First-principles data

Q: What does r²SCAN+rVV10 give for a film of Cr (110) on B-terminated CuAl2-type Mo<sub>2</sub>B (001)?
A: The interfacial distance is 1.51 Å.

Task: estimate the r²SCAN+rVV10 result for a film of Al (111) on MnP-type NiSi (210).
Answer: interfacial distance 1.80 Å

Task: estimate the r²SCAN+rVV10 result for Pb(111) on HfGeO4(112) (scheelite structure).
Answer: interfacial distance 2.17 Å

Task: estimate the r²SCAN+rVV10 result for Ag(001) on ScPO4(100) (zircon structure).
Answer: interfacial distance 2.25 Å

Q: What does r²SCAN+rVV10 give for a film of Cu (111) on C (0001) (graphite type)?
A: The interfacial distance is 3.50 Å.

Q: What does r²SCAN+rVV10 give for a film of Re (0001) on olivine-type BeAl<sub>2</sub>O<sub>4</sub> (100)?
A: The interfacial distance is 2.08 Å.

Q: What does r²SCAN+rVV10 give for Pt(001) on VSi-ended V3Si(001) (A15 structure)?
A: The interfacial distance is 1.86 Å.

Task: estimate the r²SCAN+rVV10 result for a film of Os (0001) on TiSi<sub>2</sub> (010) (C54 type).
Answer: interfacial distance 1.85 Å